Simulation summary

Ti3GaN4 (space group Pm-3m)
functional: PET-OMat-S (machine-learned potential)
Voigt–Reuss–Hill shear modulus: 127.4 GPa
VRH-averaged elastic modulus E: 326.9 GPa
elastic stiffness constant C11: 448.3 GPa
elastic stiffness constant C12: 152.2 GPa
elastic stiffness constant C44: 115.3 GPa

ScInO3 (space group R-3c, no. 167)
functional: SevenNet-l3i5 (machine-learned potential)
Voigt–Reuss–Hill shear modulus: 52.00 GPa
VRH-averaged elastic modulus E: 137.8 GPa
elastic stiffness constant C11: 247.9 GPa
elastic stiffness constant C12: 163.1 GPa
elastic stiffness constant C13: 73.43 GPa
elastic stiffness constant C33: 151.4 GPa

YF3 (space group Pm-3m)
functional: PBE
Voigt–Reuss–Hill shear modulus: 29.28 GPa
VRH-averaged elastic modulus E: 77.51 GPa
elastic stiffness constant C11: 192.7 GPa
elastic stiffness constant C12: 13.48 GPa
elastic stiffness constant C44: 10.59 GPa

Ta3WC4 (space group C2/c)
functional: PET-MAD-S 1.6 (machine-learned potential)
Voigt–Reuss–Hill shear modulus: 152.5 GPa
VRH-averaged elastic modulus E: 386.9 GPa
frequency of the highest optical mode at Γ in the computed cell: 674.4 cm-1
ΔE relative to the C2/m ordered structure (42% unlike pairs): -5.137 meV atom⁻¹
ν_VRH: 0.269
polycrystalline longitudinal sound velocity: 5.718 km/s

GaP (space group R-3m, no. 166)
functional: GFN1-xTB (tight binding)
Voigt–Reuss–Hill shear modulus: 33.34 GPa
VRH-averaged elastic modulus E: 84.22 GPa
energy difference ΔE with respect to the zincblende phase: 150.9 meV atom⁻¹
ν_VRH: 0.263
Vickers hardness HV from an empirical formula: 5.034 GPa
polycrystalline longitudinal sound velocity: 5.405 km/s
experimental value: GaP (F-43m): shear modulus 56.5 GPa, Young's modulus 139 GPa (polycrystal, 298 K), Poisson's ratio 0.31 (single crystal), longitudinal speed of sound 6.33 km/s; GaP (sphalerite, F-43m): Vickers hardness 940 kgf/mm² (50 g load, square pyramid)

In3Al3N5P (space group P3m1)
functional: PET-OMAD-S (machine-learned potential)
Voigt–Reuss–Hill shear modulus: 24.90 GPa
VRH-averaged elastic modulus E: 70.32 GPa
elastic stiffness constant C11: 159.9 GPa
elastic stiffness constant C12: 105.8 GPa
elastic stiffness constant C13: 116.4 GPa
elastic stiffness constant C33: 225.8 GPa

Sr3HfSnO7 (space group I4mm, no. 107)
functional: SevenNet-l3i5 (machine-learned potential)
Voigt–Reuss–Hill shear modulus: 74.33 GPa
VRH-averaged elastic modulus E: 187.0 GPa
elastic stiffness constant C11: 255.6 GPa
elastic stiffness constant C12: 53.69 GPa
elastic stiffness constant C13: 74.57 GPa
elastic stiffness constant C33: 243.8 GPa

TaCrN2 (space group P-6)
functional: PET-OMat-S (machine-learned potential)
Voigt–Reuss–Hill shear modulus: 103.2 GPa
VRH-averaged elastic modulus E: 275.0 GPa
elastic stiffness constant C11: 394.8 GPa
elastic stiffness constant C12: 237.5 GPa
elastic stiffness constant C13: 178.0 GPa
elastic stiffness constant C33: 496.7 GPa